First-principles data

vdW-DF predicts that Ti4PdS8 (I-4m2, #119) (remark: doubtful: it includes the strain energy of another functional's geometry) has a formation energy of -1.39 eV/atom.
rVV10 gives a two-dimensional structure of PbGe2Br6 (C2/m, #12) (1L nanosheet) a formation energy of -0.90 eV/atom.
GGA-PBEsol gives Sr2Pt8SbP11 (P1) a formation energy of -0.81 eV/atom.
HSE predicts that ordered CaCu2Si0.5Ge0.5 (P-3m1, #164) (remark: doubtful: it includes the strain energy of another functional's geometry) has a formation energy of -0.30 eV/atom.
TPSS predicts that Sc3Ti3FeBi2 (P-62m) has a formation energy of -0.38 eV/atom.
mBEEF predicts that ordered In1.5Ga0.5AlN2P (C2, #5) (remark: doubtful: it includes the strain energy of another functional's geometry) has a formation energy of -0.33 eV/atom.
r²SCAN predicts that a two-dimensional structure of TiBi (P4/nmm, #129) (1L nanosheet) (remark: doubtful: it includes the strain energy of another functional's geometry) has a formation energy of -0.19 eV/atom.
GGA-PBEsol predicts that ordered Cs1.5Na0.5AuAs (Pm, #6) has a formation energy of -0.44 eV/atom.
HSE predicts that Ti3Cu2Ga (P4/mmm, #123) (remark: doubtful: it includes the strain energy of another functional's geometry) has a formation energy of -0.14 eV/atom.
GGA-PBEsol predicts that Pd8Sn3Pb (Pm, #6) has a formation energy of -0.48 eV/atom.
vdW-DF-cx gives layered perovskite distrontium ruthenate (remark: doubtful: it includes the strain energy of another functional's geometry) a formation energy of -2.40 eV/atom.
GGA-PBEsol gives PtNi3Si4 (P21/m, #11) a formation energy of -0.62 eV/atom.